Compound  Case  Theory  Remark  Quadrupole coupling eQVzz/h of ²⁷Al [MHz]  Net spin on the atom (in its Voronoi cell) [electrons]
w-AlN  Mg_{Al}–H_{i}, charge +1, spin 1/2, about Cs symmetry, nucleus: Al with 4 N at 1.87 to 1.91 Å, 1.91 Å from the atom with the most spin  PBEsol on HSE06 geometries  -  3.39  0.003
corundum (Al2O3)  Ge_{Al}–Mg_{Al}, charge -1, spin 1/2, about C3 symmetry, nucleus: Al with 6 O at 1.83 to 1.99 Å, 2.83 Å from the atom with the most spin, mean of 3 alike  r2SCAN on HSE06 geometries  this charge is never the stable one  2.90  -0.001
4H-SiC  Al_{Si}–B_{Si}, 4H polytype, charge -1, spin 1/2, on the hexagonal site of Si and the quasi-cubic site of Si, about Cs symmetry, nucleus: Al with 4 C at 1.97 to 2.02 Å, part of the defect, 3.13 Å from the atom with the most spin  PBEsol on HSE06 geometries  -  -3.39  0.009